r2SCAN+rVV10 predicts that Ge2SnCl7F in Cm has a hole conductivity effective mass (directional harmonic mean) of 1.043 m0.
r2SCAN meta-GGA gives alpha-PbO2-type magnesium hydride (uniaxial strain ε = +0.8% along [010]) a hole conductivity effective mass (directional harmonic mean) of 1.207 m0, an energy difference ΔE with respect to the unstrained lattice of 0.119 meV atom⁻¹ and a uniaxial normal stress (compression negative) of 0.635 GPa.
DFT-LDA predicts that Al4NP2As in Pmm2 (remark: doubtful) has a hole conductivity effective mass (directional harmonic mean) of 0.370 m0.
mTASK gives Y2CrAlO6 in P4/mmm (remark: not the ground state) a hole conductivity effective mass (directional harmonic mean) of 1.631 m0 and a largest local magnetic moment (spin contribution) of 2.908 μ_B.
rev-vdW-DF2 predicts that As2Se3 (arsenic selenide) in Pnma has a hole conductivity effective mass (directional harmonic mean) of 0.333 m0.
r2SCAN meta-GGA gives Cs3AsO4 (cesium arsenate) in Imm2 (remark: doubtful) a hole conductivity effective mass (directional harmonic mean) of 4.540 m0.
DFT (PBEsol) gives PbZrO3 (PZO) in P4mm (with the lattice vectors of PbSnO3) a hole conductivity effective mass (directional harmonic mean) of 0.525 m0.
r2SCAN meta-GGA predicts that Al3GaSe6 in Cm has a hole conductivity effective mass (directional harmonic mean) of 0.570 m0.
r2SCAN+D3(BJ) predicts that Ag2TeI6 in R-3 has a hole conductivity effective mass (directional harmonic mean) of 0.799 m0, a GH of 7.81 GPa, a polycrystalline Young's modulus (Hill) of 20.29 GPa, an elastic modulus C11 of 35.15 GPa and an elastic modulus C12 of 14.89 GPa.
r2SCAN meta-GGA gives ZnCoO2 in Pmmm (remark: doubtful) a hole conductivity effective mass (directional harmonic mean) of 2.325 m0.
r2SCAN meta-GGA gives Na2MgCdF6 in R3 (remark: doubtful) a hole conductivity effective mass (directional harmonic mean) of 5.879 m0.
HSE06+D3(BJ) gives C6H7N3O3 in P2_1/c (remark: doubtful) a hole conductivity effective mass (directional harmonic mean) of 5.023 m0.
DFT-LDA predicts that C3H9IPb in P2_1/m (remark: doubtful) has a hole conductivity effective mass (directional harmonic mean) of 3.168 m0.
SCAN predicts that As2TeO6 in Aea2 has a hole conductivity effective mass (directional harmonic mean) of 2.566 m0.
AK13 gives Ca2ScBiO6 in Fm-3m (remark: doubtful) a hole conductivity effective mass (directional harmonic mean) of 1.419 m0.
TPSS predicts that AgGaSe2O8 in C2/m (remark: doubtful) has a hole conductivity effective mass (directional harmonic mean) of 3.753 m0.